Zr2N2Te in P63/mmc was studied in OFR2, where its electronic density of states near the Fermi level (within about 0.4 eV) equals 0.102 states/eV per atom.